First-principles data

Compound, Symmetry, Theory, G [GPa], E-modulus [GPa]
Ag2Al6Au2Co3Cu6, I4/mmm, r2SCAN, 62, 163
lanthanum nickel selenide (La2Ni2Se), P6_3/mmc, r2SCAN, 21, 58
barium actinium oxide (BaAc2O4), R-3m, r²SCAN+rVV10, 36, 97
N2Si2Zn, Pbca, r2SCAN, 40, 91